Simulation summary

We ran PBEsol+DMFT on a VMgO<sub>3</sub>(010) slab (space group Cmcm) (film 5.1 angstroms in thickness) and found that its calculated bandgap is 1.82 eV. When neutral In on the Sb site in ordered In<sub>0.25</sub>Al<sub>0.75</sub>As<sub>0.75</sub>Sb<sub>0.25</sub> (space group Amm2) (pure-element reservoirs, 32-atom supercell) is calculated with DFT (PBEsol), the energy of formation is 2.18 eV.